## TiMoC2 in R3m
r2SCAN meta-GGA results
absorption of a small sphere in water (400 to 700 nm): 7.6 μm²/μm³
absorption of a small sphere in water (700 to 1350 nm): 0.94 μm²/μm³

## Ca5Au5Zn2 in C2/m
r2SCAN meta-GGA results
absorption of a small sphere in water (400 to 700 nm): 32 μm²/μm³
absorption of a small sphere in water (700 to 1350 nm): 5.1 μm²/μm³

## InCo$_{2}$Np$_{2}$ in P4/mbm
r2SCAN meta-GGA results
absorption of a small sphere in water (400 to 700 nm): 14 μm²/μm³
absorption of a small sphere in water (700 to 1350 nm): 4.5 μm²/μm³

## InCu$_{2}$Pt$_{6}$ in P4$_{2}$/mnm
r2SCAN meta-GGA results
absorption of a small sphere in water (400 to 700 nm): 15 μm²/μm³
absorption of a small sphere in water (700 to 1350 nm): 3.0 μm²/μm³

## Ir$_{3}$Rh$_{3}$Sc$_{2}$ in Pmmm
r2SCAN meta-GGA results
absorption of a small sphere in water (400 to 700 nm): 14 μm²/μm³
absorption of a small sphere in water (700 to 1350 nm): 2.2 μm²/μm³

## In$_{2}$PtRhMg$_{4}$ in P$\bar{6}$m2
r2SCAN meta-GGA results
absorption of a small sphere in water (400 to 700 nm): 23 μm²/μm³
absorption of a small sphere in water (700 to 1350 nm): 7.2 μm²/μm³

## V5WRu2 in I4/mmm
r2SCAN meta-GGA results
absorption of a small sphere in water (400 to 700 nm): 8.2 μm²/μm³
absorption of a small sphere in water (700 to 1350 nm): 3.9 μm²/μm³

## NiFe$_{4}$Ta in F$\bar{4}$3m
r2SCAN meta-GGA results
absorption of a small sphere in water (400 to 700 nm): 14 μm²/μm³
absorption of a small sphere in water (700 to 1350 nm): 3.7 μm²/μm³

## Mg3Pd3Ga2 in Cmcm
r2SCAN meta-GGA results
absorption of a small sphere in water (400 to 700 nm): 25 μm²/μm³
absorption of a small sphere in water (700 to 1350 nm): 2.6 μm²/μm³

## MnRuGe in P-62m
r2SCAN meta-GGA results
absorption of a small sphere in water (400 to 700 nm): 9.3 μm²/μm³
absorption of a small sphere in water (700 to 1350 nm): 3.1 μm²/μm³

## AgPd$_{12}$Ti$_{3}$ in P4/mmm
r2SCAN meta-GGA results
absorption of a small sphere in water (400 to 700 nm): 8.9 μm²/μm³
absorption of a small sphere in water (700 to 1350 nm): 2.3 μm²/μm³

## GaPt$_{2}$Sc in I4/mmm
r2SCAN meta-GGA results
absorption of a small sphere in water (400 to 700 nm): 15 μm²/μm³
absorption of a small sphere in water (700 to 1350 nm): 3.4 μm²/μm³